Calculated properties

We ran HSE on CsPb$_{3}$LaTe$_{5}$ (space group No. 160) and found that its theoretical least direct gap is 2.04 eV.